Compound, Space group, Functional, "Near-Fermi-level density of states (DOS, window half-width ≈ 0.2 eV) [states/eV per atom]"
ScZrRh6 intermetallic, "P4/mmm, tetragonal", r2SCAN meta-GGA, 0.844